- Sr5Cu2O8 (I4/mmm): r2SCAN+U calculated direct gap E_g^dir 0.74 eV
- cubic perovskite strontium metasilicate, point defect B_Si: the study of a defect (r2SCAN, against HSE06's band edges, with one trapped carrier's self-interaction removed) dopant defect formation energy with E_F at the centre of the gap 1.27 eV
- Cu4 P10 Sb1 (R3m): r2SCAN meta-GGA rigidity modulus 53 GPa, Young's modulus 131 GPa
- Al1 Lu8 O32 Y7 (Cm): HSE06 hybrid DFT calculated band gap including spin-orbit coupling 5.40 eV
- barium gallium aluminum selenide (BaGaAlSe₄) (P4/nbm): HSE06 hybrid DFT calculated direct gap E_g^dir 3.20 eV, calculated band gap including spin-orbit coupling 2.71 eV
- rhodium diarsenide (RhAs₂) (P2₁/c), (100) surface plane: r2SCAN meta-GGA IP 5.2 eV
- Zn3Ni36VO40 (P-1): HSE06 hybrid DFT (remark: the magnetic order is undecided) magnetization M 0.1 μB/atom
- As1 Be2 P3 Sn2(110) surface (C2): r2SCAN meta-GGA (remark: may be polar) E_surf 1.0 J/m²
- In1 O3 Si1(101̄1) surface (P3̄1m): r2SCAN meta-GGA E_surf 1.1 J/m²
- sodium molybdenum oxide (Na₃MoO₄) (Pmn2₁): r2SCAN+U+rVV10 mass per unit volume 3.39 g cm⁻³, formation energy with respect to competing phases 72 meV per atom
- Ru₅PtGa₆ intermetallic (Immm): r2SCAN meta-GGA compression modulus 223 GPa
- magnesium cadmium telluride (Mg₂CdTe₃) (Cc): G₀W₀@r2SCAN calculated E_g^QP (G₀W₀) 3.30 eV
- hafnium zirconium nitride (HfZr₂N₄) (Pnma): r2SCAN meta-GGA rigidity modulus 127 GPa, Young's modulus 321 GPa
- potassium pentafluorotellurate (KTeF₅) (Pbcm): r2SCAN+rVV10 calculated bandgap 5.9 eV
- InSe3 (P1): r2SCAN meta-GGA E_f -0.4 eV per atom
- LaLu6In5O18 (Cm): r2SCANh calculated direct gap E_g^dir 3.43 eV, calculated band gap including spin-orbit coupling 3.15 eV, mass per unit volume 8.20 g cm⁻³, formation energy with respect to competing phases 75 meV per atom